Simulation summary

When FeLiNa2H6 (Fm-3m) is calculated with RPA@PBEsol (remark: doubtful: it includes the strain energy of another functional's geometry), the E_f is -0.2 eV atom⁻¹.
We ran HSE06 on MgCu2Cl4 (I-42m) and found that its E_f is -1.2 eV atom⁻¹.
When Ga8Mn3Hf (P3m1) is calculated with GGA-PBEsol, the E_f is 0.1 eV atom⁻¹.
We ran TPSS on NbHfCS (P-3m1) (remark: doubtful: it includes the strain energy of another functional's geometry) and found that its E_f is -1.2 eV atom⁻¹.
When Ni2ZnSn4 (R-3m) is calculated with r²SCAN, the E_f is -0.1 eV atom⁻¹.
We ran r2SCAN+rVV10 on Al2Rh4FeAg (P4/mmm) and found that its E_f is -0.5 eV atom⁻¹.
When Pd2Co7 (P-31m) is calculated with PET-OMat-S (machine-learned potential), the E_f is 0.1 eV atom⁻¹.
We ran HSE06 on Ag2CdSiSe3Te (Cm) and found that its E_f is -0.4 eV atom⁻¹.